First-principles data

With HSE06, we obtain for ordered Zr2Si0.5Ge0.5 in P4/mbm, no. 127 (2 + 2 superlattice) a calculated band gap of 0.0 eV.
Calculations on AgLaPdPtAl2 in P2/c (2 + 2 superlattice) with HSE06 yield a calculated band gap of 0.0 eV.